Calculated properties

YCu6Ga6 (Immm) / DFT (r2SCAN) / spectral width of the hyperbolic regime 0.00 eV / mean ε2 over 800–2500 nm (interband only, no Drude term) 37
Ag2 Ca1 Ga3 (C2/m) / DFT (r2SCAN) / spectral width of the hyperbolic regime 0.00 eV / mean ε2 over 800–2500 nm (interband only, no Drude term) 57
Ga4 Ir1 Rh1 Sc2 (Amm2) / DFT (r2SCAN) / spectral width of the hyperbolic regime 0.00 eV / mean ε2 over 800–2500 nm (interband only, no Drude term) 29
In1 Pt2 Y1 (P6₃/mmc) / DFT (r2SCAN) / spectral width of the hyperbolic regime 0.00 eV / mean ε2 over 800–2500 nm (interband only, no Drude term) 36
Ca2GaSn2 (P4/mbm) / DFT (r2SCAN) / spectral width of the hyperbolic regime 0.16 eV / mean ε2 over 800–2500 nm (interband only, no Drude term) 35
Ca2 Pt1 Sr1 Y1 (P4/mmm) / DFT (r2SCAN) / spectral width of the hyperbolic regime 0.00 eV / mean ε2 over 800–2500 nm (interband only, no Drude term) 29
In5 Pt2 Sc4 (P2/m) / DFT (r2SCAN) / spectral width of the hyperbolic regime 0.00 eV / mean ε2 over 800–2500 nm (interband only, no Drude term) 40
Ba1 Ga2 Zn4 (Cmmm) / DFT (r2SCAN) / spectral width of the hyperbolic regime 0.00 eV / mean ε2 over 800–2500 nm (interband only, no Drude term) 31
B2 Ni2 Zr1 (Cmc2₁) / DFT (r2SCAN) / spectral width of the hyperbolic regime 0.00 eV / mean ε2 over 800–2500 nm (interband only, no Drude term) 38
Mg1 Pt1 Zn3 (Cmcm) / DFT (r2SCAN) / spectral width of the hyperbolic regime 0.00 eV / mean ε2 over 800–2500 nm (interband only, no Drude term) 49
Al8 Ca3 Cu3 (C2/m) / DFT (r2SCAN) / spectral width of the hyperbolic regime 0.00 eV / mean ε2 over 800–2500 nm (interband only, no Drude term) 42
S8 Sb1 Ta3 (P6₃mc) / DFT (r2SCAN) / spectral width of the hyperbolic regime 0.76 eV / mean ε2 over 800–2500 nm (interband only, no Drude term) 6.6